Computed values

When an adsorbed Co monomer at a type-B step (triangular microfacet) on Cu(111) is calculated with transition-state theory on r²SCAN+rVV10 (remark: this method missed its lab check on barriers; the prefactor is assumed, and may be tenfold off; only a scale, as the barrier is under 3 kT), the exchange rate per path for step descent at 400 °C is 1.6e+11 s⁻¹.